Experiment gives TiCo (Pm-3m) a = 2.988 Å (cubic). When CsCl-type TiCo is calculated with rVV10, the a is 2.994 Å.